Pb2SbTaO6 (space group P4/mmm), 8 GPa
functional: PET-MAD-S 1.6 (machine-learned potential)
average volume per atom: 13.6 A^3/atom

InAlO3 (space group C2/m)
functional: SevenNet-l3i5 (machine-learned potential)
lowest optical-branch frequency at the BZ center (negative for an imaginary mode): 75.40 cm⁻¹